Computed values

alpha-alumina (space group R-3c), V(Al), total spin moment of 3 μB in the +2 charge state and 2 μB in the +1 charge state | HSE (remark: the same atoms are lower as another defect) | mass-weighted displacement ΔQ between charge states +2 and +1: 1.54 amu^½ Å | maximum ionic displacement between the +2 and +1 charge states: 0.14 Å
CaTiO3 crystallized in a perovskite lattice, orthorhombic Pnma, fully relaxed, pseudocubic setting with a ≤ b ≤ c | PBEsol on r2SCAN+rVV10 geometries (remark: this method missed its lab check) | ε_∞,aa: 6.29 | b-axis optical permittivity: 6.32 | optical dielectric constant along the c axis: 6.32
atomic O adsorbed on hydroxylated monoclinic HfO2(-111), with 2.3 terminal OH, 2.3 bridging OH and 2.3 H2O per nm², coverage of 0.76 nm⁻² | r2SCAN+rVV10 (remark: not checked against measurements) | E_ads (negative for stable adsorption): -2.50 eV | ΔE_ads relative to ½ O2(g): 0.33 eV
dissociation of adsorbed BH2F into adsorbed BHF and H on W(110) | rev-vdW-DF2 (remark: not checked against measurements) | energy change of the surface reaction, each species adsorbed on its own: -0.38 eV
quartz (silica) (space group P3221), nearest-neighbor B(Si)–H(i) pair, total spin moment of 1 μB in the -1 charge state and 0 μB in the -2 charge state | r²SCAN (remark: one charge is never the lowest (negative U); it has rearranged away from the named sites; the pair isn't bound at some charges; this method missed its lab check) | transition level ε(1−/2−) measured from the VBM: 4.69 eV | transition level ε(1−/2−) measured down from the CBM: 1.92 eV
Cu(111) (clean surface), reaction MoCl5 → MoCl4* + Cl* at a full inhibitor layer of butylphosphonic acid (bound by BuPO3H2 → PC4H10O3* + ½ H2; 5.4 per nm²), less one molecule per cell,, surface cell area 1.48 nm², p = 10 Pa | transition-state theory on rev-vdW-DF2//r2SCAN+rVV10 (remark: not checked against measurements; each molecule is taken to wait as the bound ion; from a constrained structure, not a true saddle; the adsorbed precursor is ionized, so this holds only at about one per cell; the inhibitors move aside, over an unknown barrier; the reference layer relaxed to a lower form; the top may be a constrained point on the way into the layer; with estimated vibrations) | Arrhenius activation energy referenced to the adsorbed state at 400 °C: 1.44 eV | log10 of the rate constant from the adsorbed state in s⁻¹ at 400 °C: 2.3 | log10 of the forward rate per site in s⁻¹ at 400 °C, ignoring the reverse reaction: -4.7
gas-phase ion-pair formation e⁻ + SiH2(iPr) → SiH2⁻ + iPr⁺ + e⁻ | r2SCAN-D4//ωB97X-D3(BJ) (remark: not checked against measurements) | thermodynamic threshold (T = 0 K): 8.58 eV
lithium tantalate (space group R3c), LiNbO3 structure, under uniaxial compressive stress along [2-1-10] | GGA-PBEsol | true compressive stress at 12% compression: 21.7 GPa | true compressive stress at 14% compression: 23.7 GPa | true compressive stress at 16% compression: 24.1 GPa | true compressive stress at 17% compression: 23.6 GPa | true compressive stress at 18% compression: 21.6 GPa